Calculated properties

When Mg3Be6Ga8Al2N16 in P-3m1 is calculated with derived from a search for surface states (r2SCAN), the surface-to-bulk band gap ratio (semilocal DFT) is 90 %.

We ran derived from a search for surface states (r2SCAN+rVV10) on CdZn4Te5 in P3m1 (remark: may differ on a face or cut of like energy) and found that its surface-to-bulk band gap ratio (semilocal DFT) is 100 %.

When AuScO2 in R-3m is calculated with derived from a search for surface states (r2SCAN), the surface-to-bulk band gap ratio (semilocal DFT) is 100 %.

We ran derived from a search for surface states (r2SCAN) on SrSiO2(OH)2 in Fdd2 (remark: a learned potential puts a cut that couldn't be used 0.06 J/m² lower) and found that its surface-to-bulk band gap ratio (semilocal DFT) is 89 %.

We ran derived from a search for surface states (r2SCAN) on BeSi4O9 in Aem2 and found that its surface-to-bulk band gap ratio (semilocal DFT) is 84 %.

We ran derived from a search for surface states (r2SCAN) on CaAl3BO7 in P-1 and found that its surface-to-bulk band gap ratio (semilocal DFT) is 83 %.

We ran derived from a search for surface states (r2SCAN+rVV10) on TlGeCl3 in P21/m (remark: may differ on a face or cut of like energy) and found that its surface-to-bulk band gap ratio (semilocal DFT) is 100 %.

We ran derived from a search for surface states (r2SCAN) on GaPO4 in P21/c and found that its surface-to-bulk band gap ratio (semilocal DFT) is 96 %.